First-principles data

Si0.5Ge0.5(100)-(2×1), with one H on each dimer atom, etch step (*Ge)2(*SiH)Ge• + CF3I(g) → (*Ge)2(*SiH)GeI + CF3(g) (the dangling bond taking I from CF3I), 1.22 nm² cell
functional: r2SCAN+rVV10
remark: its k-points omit Γ, so the gap may be too wide; one random arrangement of the alloy
slab valence band maximum (VBM) including surface states, relative to vacuum, before reaction: -5.00 eV
LUMO level of the slab before the etch step (E_vac = 0): -4.11 eV
highest occupied eigenvalue of the reacted slab, referenced to the vacuum level, with no gas-phase products present: -5.35 eV
E_LUMO − E_vac of the slab (after the step, any gaseous product desorbed): -3.68 eV